Computed values

Task: estimate the DFT-PBEsol result for CoNi3Al4 (Im-3m).
Answer: calculated density 6.119 g/cm3, ⟨dNN⟩ 2.472 Å, unit-cell parameter a 5.709 Å, mean nearest-neighbour (NN) distance of nickel for a coordination number of 8 2.472 Å and mean nearest-neighbour (NN) distance of cobalt for a coordination number of 8 2.472 Å

Task: estimate the DFT-PBEsol result for intermetallic Ir3Rh (Pm-3m, #221).
Answer: calculated density 20.26 g/cm3, ⟨dNN⟩ 2.700 Å, unit-cell parameter a 3.819 Å, mean nearest-neighbour (NN) distance of iridium for a coordination number of 12 2.700 Å and mean nearest-neighbour (NN) distance of rhodium for a coordination number of 12 2.700 Å